Calculated properties

We ran DFT (PBEsol) on Cl substituting for Co at the Σ11 (113)[1-10] symmetric tilt grain boundary in fluorite CoSi2 (areal solute density 1.07 atoms/nm²) (remark: not checked against measurements) and found that its segregation energy at the most favourable site relative to the corresponding bulk CoSi2 site, negative if bound is -0.67 eV.